Task: estimate the r2SCAN+rVV10 result for the band of the rock of CH3 bonded to N (mixed with the antisymmetric Hf-N stretch of N bonded to two C and Hf; the 4th highest in wavenumber of 4 such; 3 modes per cell) at the reacting site after the step C-H* + Hf(NMe2)4 → C-Hf(NMe2)3* + HNMe2 on diamond C(111):H surface (one H per top-layer C) (A_cell = 0.9 nm²) (remark: the product may have lower forms).
Answer: ν̃_harm of the band's lowest-wavenumber component 536 cm^-1 and maximum harmonic wavenumber among the band's modes 541 cm^-1

Task: estimate the DFT-HSE06 result for a pair made of substitutional Au and vanadium in an interstitial position in diamond cubic elemental silicon (space group Fd-3m) (charge +2, spin 1, about C2v symmetry, nucleus: V with 9 Si at 2.45 to 2.77 Å and 1 Au at 2.75 Å, part of the defect and with the most spin).
Answer: N↑ − N↓ in the atom's Voronoi cell 2.235 electrons, s-projected spin magnetization within the atom's PAW sphere 0.019 electrons, p-orbital spin population in the atom's PAW sphere 0.021 electrons and d-projected spin magnetization within the atom's PAW sphere 2.043 electrons

Task: estimate the PBEsol ΔSCF on r2SCAN+rVV10 geometries result for a C atom (bonded to H and 2 C, and to 2 Co of the surface) of intact adsorbed MgCp2 on clean Co(0001) surface (adsorption density 1.19 nm⁻²) (remark: its lab check passed, but had no case like this; partly dissociated, with a bond stretched by over 18%; at best metastable, as a reacted form is lower).
Answer: C 1s BE (vs. E_F, one-point calibration to experiment) 284.72 eV

Task: estimate the HSE06 on r2SCAN geometries result for an O atom (bonded to 3 Ga; 2.58 Å from the defect) at interstitial H (charge -1; as H on metal; nearest metals In at 1.8 Å, Ga at 2.5 Å, Ga at 2.7 Å, Ga at 2.9 Å and Ga at 3.0 Å) in amorphous oxide of In and Ga in the atomic ratio 1:5 (remark: such values missed their lab check; a learned potential made the glass; usually not the lowest form at this charge).
Answer: ¹⁷O quadrupolar coupling constant C_Q 6.59 MHz

Task: estimate the DD-RSH-CAM result for the point defect B_P in Al1 Ga3 P4 (space group P-43m) (chemically ordered alloy).
Answer: highest thermodynamically stable charge state 0.00 e and lowest stable charge state q -2 e

Q: What does optB88-vdW//rev-vdW-DF2 give for an adlayer of atomic O on Al-terminated Ni2Al3(10-11) (1.21 nm² cell) (remark: not checked against measurements)?
A: The ΔE_f per adsorbate at 0.8 nm^-2 vs. O2(g), mean is -4.72 eV, the ΔE_f per adsorbate at 2.5 nm^-2 vs. O2(g), mean is -4.74 eV and the ΔE_f per adsorbate at 4.1 nm^-2 vs. O2(g), mean is -4.68 eV.

Task: estimate the DFT-r2SCAN result for one impact of a neutral 25 eV Ar atom on m-HfO2(-111) fluorinated to 18.3 F atoms/nm² (incident at 30° from the normal, on a line that passes 1.72 Å from F 1.0 Å above the top and 1.09 Å from Hf 0.5 Å below the top, slab at 0 K, at the moment of the greatest force on the projectile) (remark: not checked against measurements; one trajectory, not a mean).
Answer: PE vs. resting slab + distant projectile 9.79 eV

Task: estimate the DFT-r2SCAN result for an In atom (bonded to 6 O; 3.97 Å from the defect) at an O vacancy (charge 0; the missing O was bonded to 4 In; nearest metals In at 1.9 Å, In at 2.3 Å, In at 2.6 Å, In at 2.6 Å and In at 2.8 Å) in amorphous In-Ga-Zn oxide (In:Ga:Zn = 3:1:1) (remark: such values missed their lab check, which had only other elements; a learned potential made the glass; it may ionize in a larger cell).
Answer: C_Q (e²qQ/h) of ¹¹⁵In -178 MHz and η_Q 0.64

Q: What does binary-encounter-Bethe (BEB) theory on G0W0 levels//ωB97X-D3(BJ) give for gaseous SnFCl (name: chlorofluorotin) (remark: not checked against measurements)?
A: The position of the maximum in the electron ionisation cross-section is 72 eV.

Q: What does r2SCAN+rVV10 give for La/Ta co-substituted Pca2₁ HfO2 (La on 6.25% of cation sites, Ta on 6.25% of cation sites) ((001)-oriented film at 0% biaxial strain, single Hf28La2Ta2O64 special quasirandom structure, lowest unconstrained polarization-switching path found for 32 formula units)?
A: The volume per cation site at the transition state is 33.72 Å3 and the calculated band gap (at the transition state) is 4.20 eV.

Task: estimate the rev-vdW-DF2 result for the reaction Mo(C6H6)2(g) + 10 O3(g) → Mo(s) + 12 CO2(g) + 6 H2O(g) (remark: this method missed its lab check, putting depositions too far uphill).
Answer: ΔE_rxn (electronic) -76.28 eV, free energy of reaction, ΔG_r, at 200 °C and a partial pressure of 1 bar for each gas -80.56 eV, free energy of reaction, ΔG_r, at 300 °C and a partial pressure of 1 bar for each gas -81.55 eV and free energy of reaction, ΔG_r, at 400 °C and a partial pressure of 1 bar for each gas -82.54 eV

Task: estimate the r2SCAN on HSE06 geometries result for the point defect Cu_La in hexagonal lanthanum(III) oxide (charge +2, spin 1, about C1 symmetry, nucleus: Cu with 4 O at 1.84 to 1.88 Å and 2 La at 3.21 to 3.22 Å, part of the defect, 3.66 Å from the atom with the most spin) (remark: a lower, rearranged state exists).
Answer: N↑ − N↓ in the atom's Voronoi cell 0.003 electrons

Q: What does binary-encounter-Bethe (BEB) theory on G0W0 levels//ωB97X-D3(BJ) give for gaseous Sn(NEtMe) (name: (ethylmethylamido)tin) (remark: not checked against measurements)?
A: The total electron-impact ionization cross section at 50 eV is 16.2 Å², the total electron-impact ionization cross section at 70 eV is 16.5 Å², the total electron-impact ionization cross section at 100 eV is 15.6 Å², the total electron-impact ionization cross section at 200 eV is 11.9 Å², the total electron-impact ionization cross section at 500 eV is 6.75 Å² and the total electron-impact ionization cross section at 1000 eV is 4.04 Å².

Q: What does DFT-HSE06 give for the point defect Os_Si in β-trisilicon tetranitride (charge +1, spin 1/2, about Cs symmetry, nucleus: Si with 4 N at 1.71 to 1.73 Å, 3.02 Å from the atom with the most spin, mean of 2 alike)?
A: The N↑ − N↓ in the atom's Voronoi cell is 0.005 electrons and the d-projected spin magnetization within the atom's PAW sphere is 0.002 electrons.

Task: estimate the PW6B95-D3(BJ)//ωB97X-D3(BJ) result for the product complex of the gas-phase silylation Rh(Me-amd)(CO)2 + SiH4 → Rh(SiH3)(CO)2 + HMe-amd (singlet; HMe-amd: N,N'-dimethylacetamidine, Me-amd: N,N'-dimethylacetamidinate) (remark: not checked against measurements).
Answer: H_rel (298 K, separated reactants as zero) -66.6 kJ mol⁻¹

Task: estimate the rev-vdW-DF2 result for an ordered monolayer of the carboxylic acid C5H10O2 (R-COOH → RCOO* + ½ H2, R = butyl) on bare Ni(111) (5.5 molecules per nm², 2 per cell) (remark: not checked against measurements).
Answer: average reaction energy per adsorbate (uncoated surface and gas as reference, negative = favourable) -1.07 eV, area-normalised energy of reaction between the uncoated substrate and the vapour (negative when exothermic) -5.9 eV/nm² and work function Φ of the uncoated substrate 5.37 eV

Task: estimate the LAK on r2SCAN geometries result for an O atom (bonded to 2 In and 2 Zn; 3.53 Å from the defect) at interstitial H (charge +1; as a hydroxyl; nearest metals In at 2.5 Å, Zn at 2.5 Å, In at 2.6 Å, In at 2.8 Å and In at 3.0 Å) in amorphous In-Ga-Zn-O (In:Ga:Zn = 4:1:1) (remark: such values missed their lab check; a learned potential made the glass).
Answer: ¹⁷O quadrupolar coupling constant C_Q -1.88 MHz

Task: estimate the r2SCAN+rVV10 result for a slab model of the orthorhombic Pca21 ZrO2 (001) surface (free-standing, 6 cation layers) (c-axis polarization, (1×2) surface cell, passivated with 2 OH⁻ at the positive polar face and 2 H⁺ at the negative polar face, 1 Y on Zr sites plus 1 H interstitials in a 53 Å² cell, dopants in the top cation layer at the positive polar face) (remark: not checked against measurements; includes a lasting rearrangement of the host; sensitive to the arrangement of H; the k-mesh can miss a band edge).
Answer: ionization energy (IE) of the surface toward which the polarization points 6.25 eV, IP on the negative side of the polarization 5.83 eV, electron affinity (positive polarization face) 2.12 eV, electron affinity χ of the negatively poled surface 1.70 eV and calculated band gap (counting any surface states) 4.13 eV

Task: estimate the DFT-r2SCAN result for an O atom (bonded to 3 In and 1 Ga at 2.13 to 2.19 Å) in amorphous oxide of In and Ga in the atomic ratio 2:1 (sample 8, generated by quenching, no defect introduced) (remark: such values missed their lab check; a learned potential made the glass; the sign means little, as η is near 1).
Answer: ¹⁷O quadrupolar coupling constant C_Q 3.30 MHz and η_Q 0.91

Q: What does DFT-r2SCAN give for a free-standing 0.99 nm thick (010) film of ZrSi2 (space group Cmcm) (6 atomic layers, both faces Si-terminated and cut 2.14 Å above the next Zr layer)?
A: The relaxed interlayer spacing d_1,2 (layers numbered from the top) is 2.217 Å, the relaxed interlayer spacing d_2,3 (layers numbered from the top) is 0.736 Å and the relaxed interlayer spacing d_3,4 (layers numbered from the top) is 1.589 Å.

Task: estimate the r2SCAN+rVV10 result for the band of the antisymmetric deformation of CH3 bonded to Si and W (mixed with the umbrella of CH3 bonded to Si and W; the lower in wavenumber of 2 such; 2 modes per cell) at the reacting site after the step SiMe3(NMe2) → SiMe3* + NMe2* on clean W(110) surface (A_cell = 1.1 nm²) (remark: such values missed their lab check in r2SCAN+rVV10; the product may have lower forms).
Answer: ν̃_harm of the band's lowest-wavenumber component 1299 cm^-1 and maximum harmonic wavenumber among the band's modes 1312 cm^-1

Q: What does HISS give for W on In's site next to interstitial O in InGaZnO4 (space group P2/m) (with its cations ordered, on the In site with 6 O neighbours at a mean 2.19 Å, net spin 0 μB at charge +3 and 1 μB at charge +2, in a metastable form at charge +3) (remark: one charge is never the lowest (negative U))?
A: The configuration coordinate displacement ΔQ for the +3/+2 transition is 4.64 amu^½ Å and the largest shift in atomic position between the relaxed +3 and +2 charge states is 0.55 Å.

Q: What does LAK on r2SCAN geometries give for a Zn atom (bonded to 4 O; 3.29 Å from the defect) at an O vacancy with one H 3.8 Å away (charge -1; as H on metal; the missing O was bonded to 1 In, 1 Ga and 2 Zn; the metals nearest to the vacant site are Zn at 1.6 Å, In at 1.6 Å, Zn at 2.1 Å, Zn at 2.4 Å and Ga at 2.9 Å) in amorphous In-Ga-Zn-O (In:Ga:Zn = 1:1:4) (remark: such values missed their lab check; a learned potential made the glass; it may ionize in a larger cell; metals trap two of the electrons, and in HSE06 such forms are almost never as stable as charge +1)?
A: The C_Q(⁶⁷Zn) is 13.4 MHz.

Task: estimate the r2SCAN+rVV10 result for the ligand transfer O* + MoF6 → O-MoF5* + F*, which hands F to a top Al atom (originally bonded to 3 O) on uncovered amorphous Al2O3 surface (A = 1.11 nm² per surface cell) (remark: not checked against measurements; a higher saddle may lie on the way; a ligand has nearly transferred in the adsorbed state; one patch of a glass that a learned potential made).
Answer: barrier height measured from the adsorbed state 0.16 eV